First-principles data

compound	symmetry	method	remark	result
AsCrF6	No. 148	PBEsol	doubtful	directional harmonic mean hole mass ⟨1/mh*⟩⁻¹ 3.909 m0
NaScH4	No. 63	PBEsol	doubtful	directional harmonic mean hole mass ⟨1/mh*⟩⁻¹ 1.173 m0
Sn3GeS8	No. 1	r2SCAN	doubtful	directional harmonic mean hole mass ⟨1/mh*⟩⁻¹ 1.116 m0
GaAl3SbAs3	R3m	TPSS	-	directional harmonic mean hole mass ⟨1/mh*⟩⁻¹ 0.188 m0
AlGaPSb	No. 26	PBEsol+D3(BJ)	-	directional harmonic mean hole mass ⟨1/mh*⟩⁻¹ 0.220 m0; largest normal-mode wavenumber at the simulation cell's Brillouin-zone center 449.5 cm^-1; excess enthalpy over a mechanical mixture of Pmc21 Al2PSb and Pmc21 Ga2PSb 5.313 meV atom⁻¹
CsBe4As3	No. 123	PBEsol	-	directional harmonic mean hole mass ⟨1/mh*⟩⁻¹ 0.245 m0; G_VRH 36.28 GPa; VRH Young's modulus 87.46 GPa; elastic constant C11 132.8 GPa; elastic constant C12 7.33 GPa
Cs2CdGeS4	No. 82	SCAN+rVV10	-	directional harmonic mean hole mass ⟨1/mh*⟩⁻¹ 1.748 m0
NaAlBiH	No. 186	r²SCAN+D3(BJ)	-	directional harmonic mean hole mass ⟨1/mh*⟩⁻¹ 0.185 m0
SrCa5Ge2O2	No. 139	HSE06	-	directional harmonic mean hole mass ⟨1/mh*⟩⁻¹ 0.074 m0
Al2WO6	No. 162	SCAN	-	directional harmonic mean hole mass ⟨1/mh*⟩⁻¹ 0.818 m0
Cs3RbSr2Ca2As4	No. 42	r²SCAN+D3(BJ)	-	directional harmonic mean hole mass ⟨1/mh*⟩⁻¹ 0.985 m0
MgCd3S2TeSe	No. 8	r2SCAN	-	directional harmonic mean hole mass ⟨1/mh*⟩⁻¹ 0.389 m0; largest normal-mode wavenumber at the simulation cell's Brillouin-zone center 319.7 cm^-1; excess enthalpy over a mechanical mixture of Fmm2 MgCd3S2Se2 and Fmm2 MgCd3S2Te2 1.674 meV atom⁻¹
Mg3ZnHg2O6	Pm	r²SCAN+D3(BJ)-ATM	doubtful	directional harmonic mean hole mass ⟨1/mh*⟩⁻¹ 1.979 m0
MgCdZn5Se7	No. 160	LDA	-	directional harmonic mean hole mass ⟨1/mh*⟩⁻¹ 0.375 m0
Sn4SSeTe2	No. 6	r2SCAN	-	directional harmonic mean hole mass ⟨1/mh*⟩⁻¹ 0.301 m0
AgZnInS3	Cm	PBEsol	doubtful	directional harmonic mean hole mass ⟨1/mh*⟩⁻¹ 0.976 m0
Ti2Pt2PbSi	No. 160	r2SCAN	-	directional harmonic mean hole mass ⟨1/mh*⟩⁻¹ 0.681 m0
HfSiGe2O8	Cmmm	LDA	-	directional harmonic mean hole mass ⟨1/mh*⟩⁻¹ 1.688 m0
MgZnCdO3	No. 1	r²SCAN+D4	-	directional harmonic mean hole mass ⟨1/mh*⟩⁻¹ 0.801 m0
Mg3CdO4	Cmmm	WC	doubtful	directional harmonic mean hole mass ⟨1/mh*⟩⁻¹ 1.358 m0
SrPbWO6	No. 149	r2SCAN	-	directional harmonic mean hole mass ⟨1/mh*⟩⁻¹ 4.721 m0
Mg2CdZnS4	No. 38	PBEsol	-	directional harmonic mean hole mass ⟨1/mh*⟩⁻¹ 0.551 m0; G_VRH 20.49 GPa; VRH Young's modulus 55.39 GPa; Hill-averaged Poisson ratio 0.352; aggregate compressional wave velocity VP 5.199 km/s
GaAl5N5As	R3	r2SCAN	-	directional harmonic mean hole mass ⟨1/mh*⟩⁻¹ 0.758 m0; G_VRH 97.52 GPa; VRH Young's modulus 244.9 GPa; elastic constant C11 316.6 GPa; elastic constant C12 116.6 GPa
Sc2CF2	No. 164	PBEsol+SOC	doubtful	directional harmonic mean hole mass ⟨1/mh*⟩⁻¹ 1.044 m0
CaZrP2O8	P-3m1	LDA	doubtful	directional harmonic mean hole mass ⟨1/mh*⟩⁻¹ 2.866 m0
SrPbF6	R-3m	TASK	doubtful	directional harmonic mean hole mass ⟨1/mh*⟩⁻¹ 2.936 m0
InPS3	No. 12	TASK	doubtful	directional harmonic mean hole mass ⟨1/mh*⟩⁻¹ 0.673 m0
LaSb2O4Cl	No. 123	LDA (VWN)	-	directional harmonic mean hole mass ⟨1/mh*⟩⁻¹ 0.818 m0
ZnCd3C4N8	No. 166	r2SCAN	-	directional harmonic mean hole mass ⟨1/mh*⟩⁻¹ 0.737 m0; excess enthalpy over a mechanical mixture of R-3m CdCN2 and R-3m ZnCN2 13.77 meV atom⁻¹
RbCd2BO3Br2	No. 155	PBEsol	-	directional harmonic mean hole mass ⟨1/mh*⟩⁻¹ 2.121 m0; G_VRH 7.87 GPa; VRH Young's modulus 21.31 GPa; elastic constant C11 55.82 GPa; elastic constant C12 24.42 GPa
LaLuTa2O8	No. 5	PBEsol	-	directional harmonic mean hole mass ⟨1/mh*⟩⁻¹ 1.963 m0; G_VRH 68.16 GPa; VRH Young's modulus 178.5 GPa; Hill-averaged Poisson ratio 0.309; aggregate compressional wave velocity VP 5.292 km/s
In4B2N4AsP	No. 8	TASK	doubtful: the gap is so narrow that the bands may be inverted	directional harmonic mean hole mass ⟨1/mh*⟩⁻¹ 0.112 m0